Computed values

When Cu2AgInTiSe4 [P-42m] is calculated with r2SCAN meta-GGA, the calculated smallest valence-to-conduction band gap at the same k-point is 1.344 eV.
We ran r2SCAN meta-GGA on Sc$_2$TiBiO$_6$ [R3, #146] and found that its net magnetic moment μ is 0.1 μB per atom.
We ran HSE06 hybrid DFT on GaO [Imm2, #44] and found that its Θ$_D$ (elastic) is 413.2 K.
When In$_4$NPSb$_2$ [P3m1, #156] (same cell size and shape as In$_4$NPAs$_2$) is calculated with r2SCAN meta-GGA, the electronic DOS in a window of about ±0.2 eV centered on the Fermi energy is 0.124 states/eV per atom.
When LiScSn$_2$O$_6$ [R3, #146] is calculated with N12-SX, the average electron effective mass is 0.44 m_0.
When TiGeO$_4$ [I$\bar{4}$, #82] is calculated with HSE06 hybrid DFT, the calculated smallest valence-to-conduction band gap at the same k-point is 6.345 eV and the 50th-percentile optical transition energy is 10.29 eV.
We ran HSE06 hybrid DFT on La2Ni2SnSiAs2 [P4mm] (-1% biaxial strain in the (001) plane) and found that its electronic DOS in a window of about ±0.2 eV centered on the Fermi energy is 0.439 states/eV per atom, its energy difference ΔE with respect to the unstrained lattice is 2.161 meV per atom and its direction-averaged in-plane stress σ$_{ip}$ (positive for tension) is -1.412 GPa.
We ran GGA-PBEsol on ScAl$_6$GaN$_8$ [P3m1, #156] and found that its cell volume per atom is 11 A^3/atom.
We ran HSE06 hybrid DFT on TaWGe [P-62m] and found that its calculated band-gap energy is 0.0 eV.
When MoPd$_5$ [Cmmm, #65] is calculated with TM, the electronic DOS in a window of about ±0.2 eV centered on the Fermi energy is 0.876 states/eV per atom.
When Ga$_6$PAs$_2$Sb$_3$ [P1, #1] is calculated with HSE06 hybrid DFT, the calculated band-gap energy is 0.4 eV.
When Sr$_4$PSbICl [P1, #1] is calculated with SevenNet-l3i5+D3(BJ) (machine-learned potential), the formation energy per atom is -1.6 eV per atom.
When PtRh$_3$Al [Imm2, #44] is calculated with SevenNet-l3i5 (machine-learned potential) (remark: doubtful: it relaxed to a cell whose proportions differ from the given one's by over 8%), the lowest optical phonon frequency at Γ (imaginary shown as negative) is 72.38 cm-1.
We ran HSE06 hybrid DFT on K$_2$PdHg$_2$Cl$_8$ [C2/m, #12] (+3% (100) biaxial strain, out-of-plane dimension fixed) and found that its calculated band-gap energy is 3.5 eV.
We ran GGA-PBEsol on Zn$_2$InSb$_2$ [I4/mmm, #139] and found that its compression modulus is 40 GPa.
We ran GGA-PBEsol on YNiCu [Pmma, #51] (+2% (100) biaxial strain, out-of-plane dimension fixed) and found that its calculated band-gap energy is 0.0 eV.
We ran r2SCAN meta-GGA on Al3GaN3P [P1] and found that its harmonic mean of the directional hole effective masses is 0.380 m_0 and its total energy with respect to the Pm-ordered phase is -16.00 meV per atom.
When NbCo$_2$Cu$_3$Al$_2$ [P3m1, #156] is calculated with SevenNet-0 (machine-learned potential), the compression modulus is 160 GPa.
We ran BLYP on ScAgLiAl [F-43m] and found that its electronic DOS in a window of about ±0.2 eV centered on the Fermi energy is 0.172 states/eV per atom and its average electron speed at the Fermi level is 2.930 10⁵ m/s.
We ran r2SCAN meta-GGA on Ti$_2$PdCuGa$_4$ [Amm2, #38] (same cell size and shape as Ti$_2$PdAuGa$_4$) and found that its electronic DOS in a window of about ±0.2 eV centered on the Fermi energy is 0.616 states/eV per atom.
When Hf4Ta4TeSe3 [I4mm] is calculated with BEEF-vdW, the calculated band-gap energy is 0.0 eV.
We ran GGA-PBEsol on ScBiS$_3$ [P2$_1$/m, #11] and found that its cell volume per atom is 25 A^3/atom.
When C$_4$H$_{12}$I$_4$N$_2$ [P$\bar{1}$, #2] is calculated with AK13, the mean high-frequency relative permittivity is 3.634 and the orientationally averaged refractive index in the long-wavelength limit is 1.906.
When WRhNi$_2$ [P4/mmm, #123] (same cell size and shape as TaRhNi$_2$) is calculated with GGA-PBEsol, the compression modulus is 251 GPa.